Calculated properties

Formula  System  Theory  Remark  Out-of-plane electric field in the film (negative if it opposes the polarization) [MV/cm]
a shorted capacitor of polar (Pca21) Hf0.5Zr0.5O2 (001) between Ti-ended TiN(111) electrodes  8 cation planes thick, ordered alloy, rock-salt TiN strained to fit the film, abrupt single-domain model, polarization counted from cubic fluorite, with 1 O removed for each outermost cation at its top interface, polarized toward the top interface  RPBE on r2SCAN+rVV10 geometries  not checked against measurements; a band edge is near the Fermi level in r2SCAN+rVV10, so carriers may spill into the film  -3.7